{"formula": "δ-SnAu", "sg": "P6₃/mmc, #194", "case": "(21-30) facet", "xc": "r²SCAN", "work function [eV]": 4.38}
{"formula": "V12Al3C8", "sg": "P63/mcm", "xc": "r²SCAN", "shear modulus [GPa]": 159, "Young's modulus [GPa]": 382}